Calculated properties

amorphous SiO2 with 4.1 OH per nm², RuO4 adsorbed on a full inhibitor layer of octylphosphonic acid (bound by OctPO3H2 + OH* → PC8H18O3* + H2O; 4.1 per nm²), 1.45 nm² cell by rev-vdW-DF2//r²SCAN+rVV10 (remark: not checked against measurements; one patch of a glass that a learned potential made; the slab has a lower form) -> molecular adsorption energy (negative if bound) -0.51 eV